DFT results

We ran rev-vdW-DF2 on CH₃N(CH₂)CHCH(O)N(CH₃)CH₃* → CH₃N(CH)CHCH(O)N(CH₃)CH₃* + H* on Co(0001) and found that its TS C···H distance (bond cleavage) is 1.62 angstrom, its ν‡ (magnitude of the imaginary frequency, fixed slab) is 831 1/cm, its q_Bader(ads) at the TS is -1.05 e and its zero-point energy correction to the forward activation energy is -0.12 eV.
When OCHCHCO* → OCCHCO* + H* on Rh(100) is calculated with rev-vdW-DF2, the TS C···H distance (bond cleavage) is 1.39 angstrom, the ν‡ (magnitude of the imaginary frequency, fixed slab) is 253 1/cm, the q_Bader(ads) at the TS is -0.72 e and the zero-point energy correction to the forward activation energy is -0.17 eV.
We ran rev-vdW-DF2 on the reaction CH3CH2CH2* → CH3CH2CH* + H* on Al/Cu-terminated θ-CuAl2(101) and found that its TS C···H distance (bond cleavage) is 1.95 angstrom, its ν‡ (magnitude of the imaginary frequency, fixed slab) is 836 1/cm, its q_Bader(ads) at the TS is -0.99 e and its zero-point energy correction to the forward activation energy is -0.16 eV.
We ran rev-vdW-DF2 on the reaction TiCp2* → Ti(cyclo[CCHCHCHCH])(Cp)* + H* on Si-terminated C49-TiSi2(021) (axes a < c < b) (remark: the surface itself rearranges) and found that its TS C···H distance (bond cleavage) is 1.48 angstrom, its ν‡ (magnitude of the imaginary frequency, fixed slab) is 606 1/cm, its q_Bader(ads) at the TS is -0.06 e and its zero-point energy correction to the forward activation energy is -0.17 eV.
We ran rev-vdW-DF2 on the reaction NiCp2* → Ni(cyclo[CCHCHCHCH])(Cp)* + H* on Ni/Si-terminated NiSi(111) precovered with 3.9 I per nm² (1.54 nm² cell) and found that its TS C···H distance (bond cleavage) is 1.54 angstrom, its ν‡ (magnitude of the imaginary frequency, fixed slab) is 787 1/cm, its q_Bader(ads) at the TS is -0.58 e and its zero-point energy correction to the forward activation energy is -0.19 eV.
When the reaction CH3C(CH3)NC(CH3)NCH(CH2)CH2* → CH3C(CH2)NC(CH3)NCH(CH2)CH2* + H* on Al-terminated NiAl(100) is calculated with rev-vdW-DF2, the TS C···H distance (bond cleavage) is 1.45 angstrom, the ν‡ (magnitude of the imaginary frequency, fixed slab) is 961 1/cm, the q_Bader(ads) at the TS is -2.92 e and the zero-point energy correction to the forward activation energy is -0.17 eV.
We ran rev-vdW-DF2 on CH₃C(O)O* → CH₂C(O)O* + H* on Ir(100) and found that its TS C···H distance (bond cleavage) is 1.33 angstrom, its ν‡ (magnitude of the imaginary frequency, fixed slab) is 381 1/cm, its q_Bader(ads) at the TS is -0.62 e and its zero-point energy correction to the forward activation energy is -0.15 eV.
When HCHO* → HCO* + H* on Ru(0001) precovered with 5.9 Cl/nm² (1.02 nm² cell) is calculated with rev-vdW-DF2, the TS C···H distance (bond cleavage) is 1.48 angstrom, the ν‡ (magnitude of the imaginary frequency, fixed slab) is 574 1/cm, the q_Bader(ads) at the TS is -0.49 e and the zero-point energy correction to the forward activation energy is -0.14 eV.